Simulation summary

YRuIn₃ (Pm3̄m, no. 221), neutral missing Y atom, 30 atoms/cell
functional: GGA-PBEsol
density of states within about 0.4 eV of the Fermi energy: 0.507 states/eV per atom

NbV3O8 (Pm), neutral O vacancy (site 8 of 8), 24-atom cell
functional: r2SCAN meta-GGA
density of states within about 0.4 eV of the Fermi energy: 0.207 states/eV per atom
spin polarization P close to the Fermi level: 91.53 %
total magnetization of the cell: 8 Bohr magnetons
maximum spin magnetic moment on a single atom: 1.534 Bohr magnetons

V₂MoCr (Fm3̄m, no. 225), Hf on the Mo site, 1 of 8 replaced
functional: rev-vdW-DF2
density of states within about 0.4 eV of the Fermi energy: 1.052 states/eV per atom

SrMg2Zn2Ge2 (R-3m)
functional: HSE06 hybrid DFT
density of states within about 0.4 eV of the Fermi energy: 0.164 states/eV per atom

Ba₂CaCu₂ZnO₆ (P4/mmm, no. 123)
functional: HSE12s
density of states within about 0.4 eV of the Fermi energy: 0.098 states/eV per atom

YCoGe (P4/nmm), neutral Co-on-Y antisite, 24-atom cell
functional: N12
density of states within about 0.4 eV of the Fermi energy: 0.918 states/eV per atom
spin polarization P close to the Fermi level: -3.04 %
total magnetization of the cell: 2.291 Bohr magnetons
maximum spin magnetic moment on a single atom: 1.292 Bohr magnetons

TaWMo₁₄ (P4/mmm, no. 123)
functional: r2SCAN-L
density of states within about 0.4 eV of the Fermi energy: 0.587 states/eV per atom

Np₄SO₃ (Pm3̄m, no. 221)
functional: r2SCAN meta-GGA
remark: doubtful
density of states within about 0.4 eV of the Fermi energy: 0.970 states/eV per atom
spin polarization P close to the Fermi level: 52.78 %
mixing enthalpy with respect to Fm3̄m NpS and Fm3̄m NpO: 135.2 meV atom⁻¹